Simulation summary

We ran r2SCAN+rVV10//rev-vdW-DF2 on the reaction 3 Mo(C6H6)2(g) + SiH3CH3(g) → Mo3Si(s) + 37/6 C6H6(g) + 5/2 H2(g) (remark: this method missed its lab check, putting depositions too far uphill) and found that its electronic reaction energy is -5.04 eV, its reaction free energy with each gas at 1 bar (200 °C) is -8.31 eV, its reaction free energy with each gas at 1 bar (300 °C) is -8.95 eV and its reaction free energy with each gas at 1 bar (400 °C) is -9.59 eV.

We ran r2SCAN on an O atom (bonded to 4 In; 2.65 Å from the defect) at interstitial H (charge +1; as a hydroxyl; nearest metals In at 2.5 Å, In at 2.5 Å, In at 3.0 Å, In at 3.0 Å and In at 3.0 Å) in amorphous In-Ga-Zn oxide (In:Ga:Zn = 5:1:3) (remark: such values missed their lab check; a learned potential made the glass) and found that its quadrupole coupling C_Q of ¹⁷O is 3.01 MHz and its field-gradient asymmetry η is 0.56.

When the gas-phase dissociative electron attachment e⁻ + SbPhCl2 → SbCl2⁻ + Ph is calculated with B2GP-PLYP-D3(BJ)//ωB97X-D3(BJ) (remark: not checked against measurements; a ground state's spin is unsure), the thermochemical threshold energy at 0 K is 1.18 eV.

We ran r2SCAN on the (321) twin boundary in rutile TiO2 (remark: not checked against measurements; may depend on the cell's size; a lower structure may exist; the cut leaves faces that lie above the crystal's plain ones; the boundary is a wide layer) and found that its work of separation is 1.76 J/m².